Simulation summary

crystal, symmetry, theory, deformation potential constant for holes [eV]
rock-salt MgSe, Fm-3m, "strained cells' levels (r2SCAN, without spin-orbit coupling)", 1.3